Computed values

When Sc3P2S (Immm, #71) is calculated with r²SCAN, the unscreened plasma energy of free electrons is 4.45 eV, the least unscreened plasma energy over polarisations is 4.33 eV, the lowest plasmon is 1.24 eV, the width of clear window above plasmon is 0.00 eV, the sunlight absorbed by an opaque piece is 59 % and the daylight through a 10 nm film is 46 %.